DFT results

* C$_{10}$H$_{10}$Br$_{2}$O$_{2}$ (space group Cc): r2SCAN+rVV10 hole effective mass at 24 degrees from the crystallographic a direction 1.5 m0, hole effective mass along a direction 9° from [101] 6.4 m0